* oxygen vacancy with an added hydrogen atom near the interface of SiO2 deposited on the polar faces of GaN, interface 1, GaN (0001) (Ga face)/amorphous SiO2, d = 2.5 Å into the SiO2: HISS (remark: one site in one model; a metastable level in HSE06; the passivant doesn't stay bonded at the defect; the defect moves or rebonds away from this site; the same calculation in HSE06 missed its lab check) transition level above valence band of GaN (+3/+2) 2.98 eV
* an N vacancy near the interface of Al2SiO5 on GaN(0001), 1.5 Å into the GaN from interface 1, the Ga face, (0001), of GaN against Al2SiO5: HISS (remark: one site in one model; a metastable level in HSE06; the defect moves or rebonds away from this site; the same calculation in HSE06 missed its lab check) transition level above valence band of GaN (+1/0) 3.97 eV